Simulation summary

rev-vdW-DF2 gives an ordered monolayer of the carboxylic acid C12H24O3 (R-COOH → RCOO* + ½ H2, R = 11-hydroxyundecyl) on unmodified silver (111) (3.97 × 10¹⁴ molecules/cm², 2 per cell) a gauche defect count of the molecular tails of 0 per cell, an average number of bonds anchoring the adsorbate to the surface of 2.5 per molecule and an average O–Ag bond length (molecule–surface) of 2.33 Å.